DFT results

With MS-B86bl, we obtain for manganese fluorotitanate [Fm-3m, cubic] (-1% [111] uniaxial strain) a mean atomic volume of 16.2 Å³ per atom.